Computed values

[LDA] Cd5ZnSSe5 (P3m1): computed band gap = 0.41 eV
[r2SCAN] Hf2MnCo3 (R-3m), -1.5% biaxial strain in the (0001) plane, other dimensions held (remark: doubtful): orbital moment of the most magnetic element = 0.005 μB, energy relative to the unstrained cell = 8.284 meV/atom, mean in-plane stress, positive in tension = -6.531 GPa